Computed values

transition-state theory on HSE06-D3(BJ)//r²SCAN+rVV10 run on amorphous SiO2 with 4.1 OH per nm², reaction O-[C3H9Si]* + AlH3(NMe3) → O-AlH2(NMe3)* + [C3H9Si]H (AlH3(NMe3) = trihydrido(trimethylamine)aluminium) at a full inhibitor layer of (dimethylamino)trimethylsilane (bound by SiMe3(NMe2) + H* → SiC3H9* + C2H7N; 2.8 per nm²), less one molecule per cell,, 1.45 nm² cell, gas at 10 Pa (remark: not checked against measurements; from a constrained structure, not a true saddle; one patch of a glass that a learned potential made; the slab has a lower form; with estimated vibrations) finished: log10 of the first-order rate constant for reaction of the adsorbed species, in s⁻¹, at 250 °C = 1.3
transition-state theory on rev-vdW-DF2//r²SCAN+rVV10 run on amorphous HfO2 with 6.7 OH/nm², reaction HfCl4 → HfCl3* + Cl* at a full inhibitor layer of butyltrihydroxysilane (bound by Si(nBu)(OH)3 + OH* → SiC4H11O3* + H2O; 4.2 per nm²), 1.19 nm² supercell, gas pressure 10 Pa (remark: not checked against measurements; a lower path may exist; from a constrained structure, not a true saddle; one patch of a glass that a learned potential made; the reference layer relaxed to a lower form; the top is only an upper limit; the top may be a constrained point on the way into the layer; with estimated vibrations) finished: log10 of the first-order rate constant for reaction of the adsorbed species, in s⁻¹, at 250 °C = -0.4
transition-state theory on optB88-vdW//r²SCAN+rVV10 run on clean Cu(111), reaction Ru(tmm)(CO)3 → Ru(tmm)(CO)2* + CO* (Ru(tmm)(CO)3 = tricarbonyl(trimethylenemethane)ruthenium) at a full inhibitor layer of 1,3-dimethylimidazol-2-ylidene (bound by IMe → C5H7N2* + ½ H2; 3.4 per nm²), 1.48 nm² supercell, gas pressure 10 Pa (remark: not checked against measurements; an unconfirmed saddle; with estimated vibrations) finished: log10 of the first-order rate constant for reaction of the adsorbed species, in s⁻¹, at 250 °C = -2.9, log10 k_r (reverse reaction, k_r in s⁻¹) at 250 °C = -0.2
transition-state theory on rev-vdW-DF2//r²SCAN+rVV10 run on clean TiN(100), reaction [C6H6N]* + Ru(chd)(CO)3 → [C6H6N]Ru(chd)(CO)2* + CO (Ru(chd)(CO)3 = tricarbonyl(1,3-cyclohexadiene)ruthenium) at a full inhibitor layer of aniline (bound by aniline → C6H6N* + ½ H2; 4.5 per nm²), less one molecule per cell,, 1.78 nm² supercell, gas pressure 10 Pa (remark: not checked against measurements; a spectator ligand has slipped on or left its metal; an unconfirmed saddle; with estimated vibrations) finished: log10 of the first-order rate constant for reaction of the adsorbed species, in s⁻¹, at 250 °C = -11.5
transition-state theory on rev-vdW-DF2//r²SCAN+rVV10 run on clean Ru(0001), reaction Al(iBu)3 → Al(iBu)2* + iBu* (Al(iBu)3 = triisobutylaluminium) at a full inhibitor layer of aniline (bound by aniline → C6H6N* + ½ H2; 1.9 per nm²), 1.57 nm² supercell, gas pressure 10 Pa (remark: not checked against measurements; an unconfirmed saddle; with estimated vibrations) finished: log10 of the first-order rate constant for reaction of the adsorbed species, in s⁻¹, at 250 °C = -1.1
transition-state theory on rev-vdW-DF2//r²SCAN+rVV10 run on β-Si3N4(0001) surface terminated with 6.0 Si-H and 6.0 NH groups per nm², reaction Si-H* + HfCp(NMe2)3 → Si-NMe2* + HfH(C5H5)(NMe2)2 (HfCp(NMe2)3 = (cyclopentadienyl)tris(dimethylamido)hafnium), 1.50 nm² supercell, gas pressure 10 Pa (remark: this method missed its lab check on sticking probabilities; with estimated vibrations) finished: log10 of the first-order rate constant for reaction of the adsorbed species, in s⁻¹, at 250 °C = -7.5
transition-state theory on rev-vdW-DF2//r²SCAN+rVV10 run on clean W(110), reaction [C4H9S]* + HfCp(OMe)3 → OMe* + [C4H9S]Hf(C5H5)(OMe)2 (HfCp(OMe)3 = (cyclopentadienyl)trimethoxohafnium) at a full inhibitor layer of butanethiol (bound by BuSH → C4H9S* + ½ H2; 6.1 per nm²), 1.48 nm² supercell, gas pressure 10 Pa (remark: not checked against measurements; an inhibitor lifts off the surface, over an unknown barrier; from a constrained structure, not a true saddle; with estimated vibrations) finished: log10 of the first-order rate constant for reaction of the adsorbed species, in s⁻¹, at 250 °C = -59.7
transition-state theory on optB88-vdW//r²SCAN+rVV10 run on hydroxylated wz-ZnO(0001) slab with a bridging OH surface density of 5.6 nm⁻², reaction Ru(EtCp)2 → Ru(EtCp)* + EtCp* (Ru(EtCp)2 = bis(ethylcyclopentadienyl)ruthenium) at a full inhibitor layer of (dimethylamino)trimethylsilane (bound by SiMe3(NMe2) + H* → SiC3H9* + C2H7N; 2.8 per nm²), 1.44 nm² supercell, gas pressure 10 Pa (remark: not checked against measurements; from a constrained structure, not a true saddle; other bonds change too; the polar slab has an unscreened field; with estimated vibrations) finished: log10 of the first-order rate constant for reaction of the adsorbed species, in s⁻¹, at 250 °C = -42.4